wurtzite ZnO (P63mc), Ag on Zn's site next to F on O's site, charge +1, spin 1/2, about Cs symmetry, nucleus: Zn with 4 O at 1.96 to 1.98 Å, 3.53 Å from the atom with the most spin / r²SCAN on HSE06 geometries (remark: the isotropic part lacks core polarization) / ⁶⁷Zn isotropic hyperfine interaction A_iso -5.77 MHz / ⁶⁷Zn dipolar hyperfine coupling T (A∥ = a_iso + 2T) 1.13 MHz
cubic TiRu (Pm-3m, No. 221), La-for-Ru substitution (La_{Ru}), element-rich limits at μi = μi(pure element) or where a vacancy formation energy reaches zero, other compounds neglected / optB86b-vdW on r²SCAN geometries (remark: not checked against measurements; may not be converged with the cell's size) / solution energy of La under Ru-rich conditions, relative to bulk La 5.37 eV / solution energy of La under Ti-rich conditions, relative to bulk La 3.84 eV
Zr-doped ferromagnetic Ni(111) (one Ni site substituted, 4.0 Å below the surface) / rev-vdW-DF2 (remark: this method missed its lab check on pure metals) / Zr-on-Ni substitutional formation energy E_form with chemical potentials from the elemental solids (Ni ferromagnetic) -0.90 eV
bare tetragonal W2N(001), of the β-Mo2N type, ordered monolayer of the amine C8H19N (R-NH2 → RNH2*, R = octyl), 3.64 molecules per nm², 2 per cell / rev-vdW-DF2 (remark: this kind of calculation missed its lab check) / z_max(molecules) − z_max(uncoated surface), excluding H atoms 8.5 Å
product complex of the gas-phase reaction Ru(C2H5)Cp(CO)2 + Si(OH)3(Si(OH)3) → Ru(Si(OH)3)(C2H5)(CO)2 + Si(OH)3(cyclo[CHCHCHCHCH]), singlet; second reactant: a molecular model of an oxygen vacancy, which is an Si-Si bond; surface modeled: silica / ωB97X-D3(BJ) / relative entropy at 298 K and 1 bar (vs. separated reactants) -221.8 J/(mol K) / d(Ru–O) of the additional bond between the reactants 2.21 Å / order of the additional ruthenium-oxygen bond between the two reacting species from Mayer analysis 0.28 / sum of Hirshfeld charges on the atoms of the first reactant -0.04 e
a free-standing (111) film of 10 cation layers cut from polar orthorhombic (Pca21) Hf0.5Zr0.5O2, polar axis c, Hf and Zr in alternate planes, bare / r²SCAN+rVV10 (remark: not checked against measurements) / CN_eff (cation layer 1 from the polarization's positive face) 5.6 / CN_eff (cation layer 2 from the polarization's positive face) 6.6 / CN_eff (cation layer 3 from the polarization's positive face) 6.6 / CN_eff (cation layer 4 from the polarization's positive face) 6.6 / CN_eff (cation layer 5 from the polarization's positive face) 6.6 / CN_eff (cation layer 6 from the polarization's positive face) 6.6
monoclinic ZrO2 (P2_1/c, No. 14), Cl–Y complex (Cl_{O}–Y_{Zr}), charge +1, spin 1/2, on the O site with 3 Zr at a mean 2.09 Å, about C1 symmetry, nucleus: Zr with 6 O at 2.04 to 2.23 Å and 1 Cl at 2.57 Å, 4.92 Å from the atom with the most spin / DD-PBE0 on HSE06 geometries (remark: this charge is never the stable one; the isotropic part is numerically unsure by about 3 MHz; the isotropic part lacks core polarization) / a_iso(⁹¹Zr) -8.93 MHz
Ir(CH2CHCH2)3 adsorbed on the Ir(111) surface precovered with 5.6 × 10^14 CO/cm², slab cell with a surface area of 1.61 nm² / rev-vdW-DF2 (remark: this method missed its lab check on clean surfaces; it binds differently on the clean surface) / coverage-induced change in adsorption energy from the clean surface (positive if weaker) 0.11 eV
w-AlN, Sc–H complex (Sc_{Al}–H_{i}), total spin moment of 0 μB in the +1 charge state and 1 μB in the 0 charge state, with a metastable structure in the +1 charge state / HSE06 + one-dimensional multiphonon theory (remark: one charge is never the lowest (negative U); one vibration describes it poorly; depends on where the coupling is taken; such values missed their lab check badly, and real capture can be far faster) / direct multiphonon hole capture cross-section at 300 K, charge state 0 5.8e-16 cm² / direct multiphonon hole capture cross-section at 150 K, charge state 0 7.6e-16 cm² / direct multiphonon hole capture cross-section at 450 K, charge state 0 5.2e-16 cm² / nonradiative hole capture coefficient at 300 K, direct multiphonon emission, for a centre initially in charge state 0 5.3e-09 cm³/s / apparent activation energy Eσ for hole capture at charge 0, from the cross-section near 300 K -0.01 eV
zircon (ZrSiO4), Ta-for-Si substitution (Ta_{Si}) / DD-RSH-CAM (remark: spin-orbit coupling matters here, and is left out; less sure for a partly filled d or f shell; a charge may not be stable; an unsure finite-size correction; the carriers may be the host's own; this method missed its lab check) / ε(−4/−5) − Ev 7.80 eV / Ec − ε(−4/−5) 0.19 eV
gas-phase reaction Nb(CH3O)2Cl3 + CH3OH → Nb(CH3O)3Cl2 + HCl / PW6B95-D3(BJ)//ωB97X-D3(BJ) (remark: the same calculation in ωB97M-V missed its lab check on transition metals' reaction enthalpies) / enthalpy change from reactants to products at 298 K -2.4 kJ/mol
cubic RuSi (Pm-3m, No. 221), W diffusion by exchange with a vacancy, replacing silicon, with a silicon-site vacancy as its partner / RPBE on r²SCAN geometries (remark: the same calculation in r2SCAN missed its lab check; may not be converged with the cell's size; an upper bound) / activation energy for diffusion with a frozen-in vacancy concentration 2.98 eV